Computed values

* MgZnSn₄O₁₀ (Amm2, no. 38), -1% biaxial strain in the (001) plane: PET-OMat-S (machine-learned potential) energy relative to the unstrained cell 1.860 meV/atom, mean in-plane stress, positive in tension -2.328 GPa
* ordered Hf₀.₂₅Zr₀.₇₅O₂ (P-4m2, no. 115), +0.75% biaxial strain in the (001) plane: PBE energy relative to the unstrained cell 2.010 meV/atom, mean in-plane stress, positive in tension 3.928 GPa
* Cu₂GaAlO₄ (P-3m1, no. 164), +1% uniaxial strain along [11-20]: LDA energy relative to the unstrained cell 0.763 meV/atom, uniaxial stress, positive in tension 2.375 GPa
* rhombohedral BaTiO3 (R3m), +1.6% uniaxial strain along [0001]: rigid-ion Morse (force field) (remark: doubtful) energy relative to the unstrained cell 3.067 meV/atom, uniaxial stress, positive in tension 4.798 GPa
* GeSiN₂O (Cm, no. 8), -3% uniaxial strain along [100]: PET-OMat-S (machine-learned potential) energy relative to the unstrained cell 6.061 meV/atom, uniaxial stress, positive in tension -5.384 GPa
* trirutile ZnTa₂O₆, -2.4% uniaxial strain along [110], other dimensions held: PBE energy relative to the unstrained cell 8.458 meV/atom, uniaxial stress, positive in tension -9.367 GPa
* ZrAsBr, two-dimensional crystal, +2.4% uniaxial strain in its plane, at right angles to a shortest lattice vector, other dimensions held: PET-OMat-S (machine-learned potential) energy relative to the unstrained cell 3.764 meV/atom, uniaxial stress, positive in tension 1.138 N/m
* ordered Sn₀.₄₃₇₅Si₀.₅₆₂₅ (R3m, no. 160), -3% biaxial strain in the (0001) plane: PBEsol energy relative to the unstrained cell 18.58 meV/atom, mean in-plane stress, positive in tension -3.885 GPa